At the r²SCAN level, Ca3Ni2Zn2As4 (P-3m1) shows a shortest Ni–As bond length of 2.34 Å, a shortest Zn–As bond length of 2.47 Å, a shortest Ca–As bond length of 2.98 Å and a shortest Ca–Ni bond length of 3.12 Å.
At the r²SCAN+rVV10 level, Y2PdSb2 (P6_3mc) shows a shortest Pd–Sb bond length of 2.70 Å, a shortest Y–Pd bond length of 2.94 Å and a shortest Y–Sb bond length of 3.06 Å.
According to r²SCAN, Ba2Mg5Zn12 (R-3m) has a closest Zn–Zn contact distance of 2.63 Å, a shortest Mg–Zn bond length of 2.76 Å, a closest Mg–Mg contact distance of 2.84 Å and a shortest Ba–Zn bond length of 3.44 Å.
According to r²SCAN, La2TaPt3Si4 (P-4m2) has a shortest Pt–Si bond length of 2.44 Å, a shortest Ta–Si bond length of 2.58 Å and a shortest La–Si bond length of 3.24 Å.
According to r²SCAN, Ca5PdAu4 (P4/mmm) has a shortest Ca–Pd bond length of 3.06 Å and a shortest Ca–Au bond length of 3.10 Å.
At the r²SCAN level, Sr5Mg (C2/m) shows a shortest Sr–Mg bond length of 3.58 Å and a closest Sr–Sr contact distance of 4.05 Å.
According to r²SCAN, TaV2Ga2 (P4/mbm) has a closest Ga–Ga contact distance of 2.42 Å, a shortest V–Ga bond length of 2.50 Å and a shortest Ta–Ga bond length of 2.68 Å.
According to r²SCAN, CrGaAl (P4_2/mmc) has a shortest Cr–Al bond length of 2.57 Å and a shortest Cr–Ga bond length of 2.57 Å.
At the r²SCAN+rVV10 level, ordered Cs1.5Na1.5Bi (P3m1) shows a shortest Na–Bi bond length of 3.28 Å, a closest Na–Na contact distance of 3.48 Å, a shortest Cs–Na bond length of 3.65 Å and a shortest Cs–Bi bond length of 3.84 Å.
At the r²SCAN level, RbTlUO4 (I4mm) shows a shortest U–O bond length of 1.91 Å, a shortest Rb–O bond length of 2.85 Å and a shortest Tl–O bond length of 2.94 Å.
At the r²SCAN level, La4B6O15 (C2/c) shows a shortest B–O bond length of 1.43 Å and a shortest La–O bond length of 2.37 Å.
At the r²SCAN level, AgV4Se8 (F-43m) shows a shortest V–Se bond length of 2.47 Å and a shortest Ag–Se bond length of 2.52 Å.